Simulation summary

N2(ads) → 2 N(ads) on mixed-terminated (Si/Ti) Ti5Si3(0001)
functional: rev-vdW-DF2
remark: not checked against measurements; the program warned about an electronic state; an adsorbed atom has sunk below the surface
reaction energy for separately adsorbed reactants and products: -6.20 eV

amorphous Al2O3 surface with 7.2 fluorine atoms per square nanometer, etch step HCl(g) → Cl (on 1 Al) + H (on 1 O), with the surface's O-Al and O-Al parted (HCl splitting its H-Cl bond, starting over Al and O), computational cell spanning 1.11 nm² in the surface plane
functional: RPBE//r2SCAN+rVV10
remark: not checked against measurements; a surface atom is also pulled from its site; one patch of a glass that a learned potential made; the surface is metastable, as it has a lower form
reaction energy ΔEr (product relative to isolated reactants): -0.97 eV

*CH3Cl → *CH3 + *Cl on Ni2Al3(10-11) (Al-terminated)
functional: rev-vdW-DF2
remark: not checked against measurements
reaction energy for separately adsorbed reactants and products: -2.64 eV

reaction of adsorbed cyclo[C(CHCHO)CHCHCHCH] with adsorbed O to adsorbed cyclo[C(CHCO)CHCHCHCH] and OH on Rh(100)
functional: optB88-vdW//rev-vdW-DF2
remark: not checked against measurements
reaction energy for separately adsorbed reactants and products: -0.02 eV

hydroxylated monoclinic HfO2 (-111) with terminal OH, bridging OH and H2O densities of 2.3, 2.3 and 2.3 nm⁻² respectively, reaction O-H* + HfCl4 → O-HfCl3* + HCl (first ligand exchange), calculated in a cell of 1.31 square nanometers
functional: RPBE//r2SCAN+rVV10
remark: not checked against measurements
ΔE_rxn (separated reactants → separated products, best site found): -0.32 eV

H-terminated Ge(001)-(2×1), reaction GeH3SiH3(g) + H* → GeH3* + SiH4(g) (exchange with a surface group; the two bonds swap partners) at a surface Sn atom next to Ge, cell cross-section 2.56 nm² parallel to the surface
functional: ωB97M-V//r2SCAN+rVV10
remark: not checked against measurements; the path's product lies well above the lowest
reaction energy from separated reactants to separated products: 0.71 eV
energy of the adsorbed products relative to the separated reactants, before desorption: 0.52 eV
desorption energy of the gaseous product: 0.19 eV

a-As2Se3, reaction As-Se + HCl → As-Cl + H-Se of one molecule with one As-Se bond, lowest located in a site search for this bond type
functional: rev-vdW-DF2 on r2SCAN+rVV10 geometries
remark: the same calculation in r2SCAN+rVV10 missed its lab check on reaction energies; a learned potential made the glass
net reaction energy E_rxn (reference: molecule in vacuum and empty glass matrix, negative values favorable): -0.32 eV

Hf(NH3)F3(a) → Hf(NH2)F3(a) + H(a) on HfN(100)-Hf/N
functional: rev-vdW-DF2
remark: this method puts whole depositions too far uphill
reaction energy for separately adsorbed reactants and products: -1.50 eV

AlH(CH3)2* → Al(CH3)2* + H* step on the (001) face of Al/Cu-terminated η2-CuAl, indexed with b < c < a
functional: rev-vdW-DF2
remark: this method puts whole depositions too far uphill
reaction energy for separately adsorbed reactants and products: 0.24 eV

the reaction Ru(EtCp)2* → Ru(EtCp)* + (EtCp)* on Al/Ru-terminated RuAl(110)
functional: RPBE//rev-vdW-DF2
remark: this method puts whole depositions too far uphill
reaction energy for separately adsorbed reactants and products: -1.18 eV

reaction CH3OH* + Cl* → CH3O* + HCl* on Mo(110) precovered with 5.3 Cl per nm², 1.12 nm² of surface per periodic cell
functional: r2SCAN+rVV10//rev-vdW-DF2
remark: not checked against measurements; the layer rearranges into a higher form than its reference, and a lower one may exist; an adsorbed state may be short-lived
reaction energy for separately adsorbed reactants and products: 0.68 eV

*COOH → *CO2 + *H on NiAl(100) (Al-terminated)
functional: r2SCAN+rVV10//rev-vdW-DF2
remark: not checked against measurements
reaction energy for separately adsorbed reactants and products: -1.13 eV

Al(CH3)3* dissociation to Al(CH3)2* and CH3* on Al-precovered, Al-terminated Al3Ti(110) (17.1 added atoms/nm²), 1.4 nm² of surface per periodic cell
functional: r2SCAN+rVV10//rev-vdW-DF2
remark: this method puts whole depositions too far uphill
reaction energy for separately adsorbed reactants and products: -0.21 eV

amorphous Si3N4 with 4.3 NH2 and 4.3 NH per nm², etch step (*N)SiF3 + HF(g) + NH3(g) → *NH + NH3(g) + SiF4(g) (HF breaking the last Si-N back bond, with NH3 as the proton's relay; once the site has reacted with 2 HF), at the Si that starts bonded to F at 1.58, F at 1.58, F at 1.58 and N at 1.67 Å, whose 1.67 Å bond breaks, 1.16 nm² cell
functional: rev-vdW-DF2//r2SCAN+rVV10
remark: not checked against measurements; its edge-sharing tetrahedra may be unusually reactive; one patch of a glass that a learned potential made; one site of one small amorphous model; the surface is metastable, as it has a lower form
reaction energy from separated reactants to separated products: -0.11 eV
reaction energy before product desorption (relative to isolated reactants): -0.74 eV
energy change on desorption of both gaseous product molecules: 0.64 eV

step in which adsorbed cyclo[C(CH3)(NCH3)N(CH3)SiH2] gives up H to the mixed Ni/Si-terminated NiSi(010) surface (axes b < a < c), leaving cyclo[C(CH3)(NCH3)N(CH3)SiH]*
functional: RPBE//rev-vdW-DF2
remark: not checked against measurements; a bond is so stretched that an adsorbate may be little more than its pieces
reaction energy for separately adsorbed reactants and products: -0.59 eV

a-Nb2O5, reaction Nb-O + HF → Nb-F + H-O of one molecule with one Nb-O bond, single typical site: bond length 1.9 Å, Nb under attack with 6 O neighbors, departing O with 3 Nb neighbors and angles to the bond of 106° and 131°
functional: PBE0-D3(BJ) on r2SCAN+rVV10 geometries
remark: the same calculation in r2SCAN+rVV10 missed its lab check on reaction energies; a learned potential made the glass; the search is unsure in glasses with a metal; the attacked bond doesn't fully break
net reaction energy E_rxn (reference: molecule in vacuum and empty glass matrix, negative values favorable): 0.21 eV